Calculated properties

We ran DFT (r2SCAN) on an O atom (bonded to 1 In, 1 Ga and 2 Zn; to 1 In, 1 Ga and 1 Zn without the defect; 3.72 Å from the defect) at interstitial H (charge +1; as a hydroxyl; nearest metals Ga at 2.4 Å, Zn at 2.4 Å, Zn at 2.6 Å, Zn at 2.9 Å and Zn at 3.2 Å) in InGaZnO₄ quenched into the amorphous state at 270 K ps⁻¹ (remark: such values missed their lab check; a learned potential made the glass) and found that its ¹⁷O quadrupolar coupling constant C_Q is -2.12 MHz and its electric field gradient asymmetry parameter is 0.85.
We ran transition-state theory on HSE06-D3(BJ)//r2SCAN+rVV10 with a ωB97M-V cluster correction on the etch step (*O)SiF3 + HF(g) → *OH + SiF4(g) (HF breaking the last Si-O back bond, with a neighbouring group of the surface as the proton's relay; once the site has reacted with 2 HF) on amorphous SiO2 with 1.4 free OH per nm² (at the Si that starts bonded to F at 1.56, F at 1.57, F at 1.58 and O at 1.59 Å, whose 1.59 Å bond breaks, 1.45 nm² cell) (remark: r2SCAN+rVV10 missed its lab check on barriers; a lower path may exist; one patch of a glass that a learned potential made; one site of one small amorphous model; the surface is metastable, as it has a lower form) and found that its base-10 logarithm of the reaction rate in s⁻¹ per unoccupied site, starting from the gaseous reactant at 1 Torr and 25 °C is -24.6, its base-10 logarithm of the reaction rate in s⁻¹ per unoccupied site, starting from the gaseous reactant at 1 Torr and 250 °C is -13.1, its base-10 logarithm of the reaction rate in s⁻¹ per unoccupied site, starting from the gaseous reactant at 1 Torr and 600 °C is -6.9, its log10 of the rate constant in s⁻¹ for passage from the adsorbed state through the TS at 25 °C is -20.9, its log10 of the rate constant in s⁻¹ for passage from the adsorbed state through the TS at 250 °C is -6.8 and its log10 of the rate constant in s⁻¹ for passage from the adsorbed state through the TS at 600 °C is 0.7.